Within GFN1-xTB (tight binding), beta-W (+0.5% [110] uniaxial strain) is found to have a frequency of the lowest Γ-point optical mode (negative values denote imaginary frequencies) of 43.96 cm^-1.
Within mBEEF, tetragonal Ti2TaNbN4 (I4/mmm, no. 139) is found to have an electronic density of states near the Fermi level (within about 0.2 eV) of 0.429 states/eV per atom.
Within HSE06, tetragonal BaAu2Si2 (I4/mmm, no. 139) is found to have a B0 of 86 GPa.
GaTe (R-3m) (-0.75% uniaxial strain along [11-20]) was studied in rVV10, where its frequency of the lowest Γ-point optical mode (negative values denote imaginary frequencies) equals 44.34 cm^-1.
rhombohedral TiSTe (R-3m, no. 166) was studied in r2SCAN+D3(BJ), where its formation energy per atom equals -1.2 eV per atom.
hexagonal Au5Si (P-62m, no. 189) was studied in PBEsol, where its volume equals 17 Å3/atom.
Within r²SCAN, AlGa3Se6 (Cm) is found to have a hole conductivity effective mass (directional harmonic mean) of 0.511 mₑ, a highest Γ-point phonon frequency of the simulation cell of 413.9 cm^-1 and an energy relative to the composition-weighted average of Ga2Se3 and Al2Se3 in their I41md forms of 1.497 meV atom⁻¹.
rhombohedral GaAlN2 (R3m, no. 160) was studied in DD-r2SCANH, where its computed VBM–CBM gap equals 4.6 eV.